Simulation summary

According to r2SCAN meta-GGA, a Ga interstitial defect (Ga_i) in HfN in Fm-3m (remark: not checked against measurements; it pushes an atom of N off its site) has a heat of solution of Ga from bulk gallium of 8.43 eV.